Simulation summary

Q: What does r2SCAN+rVV10 give for La2Se2S (Ibam)?
A: The La–S nearest-neighbor distance is 2.82 Å and the La–Se nearest-neighbor distance is 2.98 Å.

Task: estimate the r2SCAN result for Rb2LiHg3F12 (C2).
Answer: Li–F nearest-neighbor distance 1.88 Å, Hg–F nearest-neighbor distance 2.01 Å and Rb–F nearest-neighbor distance 2.83 Å

Task: estimate the r2SCAN result for Ti6PtSn (Pm-3).
Answer: shortest Ti–Ti distance 2.45 Å, Ti–Pt nearest-neighbor distance 2.84 Å and Ti–Sn nearest-neighbor distance 2.89 Å

Task: estimate the r2SCAN+rVV10 result for Cs3Pb2Br4Cl3 (Imm2).
Answer: Pb–Cl nearest-neighbor distance 2.81 Å, Pb–Br nearest-neighbor distance 2.93 Å, Cs–Br nearest-neighbor distance 3.53 Å and Cs–Cl nearest-neighbor distance 3.76 Å

Q: What does r2SCAN+U give for BaSrVF6 (P-31c)?
A: The V–F nearest-neighbor distance is 2.10 Å, the Sr–F nearest-neighbor distance is 2.41 Å and the Ba–F nearest-neighbor distance is 2.61 Å.

Task: estimate the r2SCAN result for C15 YFe2 (Fd-3m).
Answer: shortest Fe–Fe distance 2.60 Å and Y–Fe nearest-neighbor distance 3.05 Å

Task: estimate the r2SCAN result for Y2MoRu3 (R-3m).
Answer: Mo–Ru nearest-neighbor distance 2.58 Å and Y–Ru nearest-neighbor distance 2.95 Å

Task: estimate the r2SCAN result for Cu5Au4 (P-1).
Answer: Cu–Au nearest-neighbor distance 2.59 Å and shortest Cu–Cu distance 2.61 Å

Task: estimate the r2SCAN result for V2CrPt9 (P4/mmm).
Answer: V–Pt nearest-neighbor distance 2.70 Å, shortest Pt–Pt distance 2.74 Å and Cr–Pt nearest-neighbor distance 2.75 Å

Task: estimate the r2SCAN result for La2Ir4AuSb3 (P-4m2).
Answer: Ir–Sb nearest-neighbor distance 2.52 Å, Ir–Au nearest-neighbor distance 2.68 Å and La–Ir nearest-neighbor distance 3.31 Å

Q: What does r2SCAN give for MgSnF6 (Fm-3m)?
A: The Sn–F nearest-neighbor distance is 1.96 Å and the Mg–F nearest-neighbor distance is 1.97 Å.

Q: What does r2SCAN give for K6Si2O7 (P2_1/c)?
A: The Si–O nearest-neighbor distance is 1.62 Å and the K–O nearest-neighbor distance is 2.63 Å.